DFT results

1. Al1 As4 Cd4 Ga3 S4 (R3m): r²SCAN+rVV10 (remark: doubtful: it includes the strain energy of another functional's geometry) mixing enthalpy with respect to R3m CdGaAsS and R3m CdAlAsS 0.652 meV atom⁻¹